DFT results

Crystal; System; Method; Result
solid Nb(NEt2)5; molecular crystal, space group P1, 3 formula units per primitive cell; rev-vdW-DF2; density ρ 1.227 g/cm^3
Y-doped polar orthorhombic ZrO2 (Pca2₁) with Y on 6.25% of cation sites and charge-compensating vacancies on 1.56% of O sites; (001) film at -3% biaxial strain, one quasi-random Zr30Y2O63 cell; r2SCAN+rVV10; "theoretical density 6.184 g/cm^3; effective polar phonon frequency 318 cm-1"